Computed values

SiH(CH3)3(a) → Si(CH3)3(a) + H(a) on the Mo(110) surface with a preadsorbed silicon density of 10.7 atoms/nm², 1.12 nm² cell
functional: rev-vdW-DF2
d_TS(Si-H), breaking bond: 1.70 angstrom
rigid-slab imaginary frequency at the first-order saddle point, given as a positive number: 128 cm^-1
net QTAIM charge on the adsorbate in the transition state: -0.11 e
zero-point energy correction to the forward activation energy: -0.07 eV